Calculated properties

With DFT (r2SCAN), we obtain for Pd8Al7Ga in Fd-3m (far pair) a minimum distance between the two gallium atoms of 5.290 Å.